DFT results

trigonal In2Ga4P3Sb3 (space group P3m1, No. 156), keeping the In2Ga4As3Sb3 lattice
functional: r²SCAN
mean nearest-neighbour (NN) spacing: 2.517 Å
average of the 4 shortest interatomic distances from the P site: 2.549 Å